Task: estimate the r²SCAN result for K2CdGeSe4 (No. 82).
Answer: atomic volume 31 Å3/atom